With LDA, we obtain for the point defect As_Sn in rhombohedral ordered Si0.5Ge0.25Sn0.25 [R3m, No. 160] (site fraction 1/7) (remark: doubtful: it includes the strain energy of another functional's geometry) a substitution energy of 0.02 eV.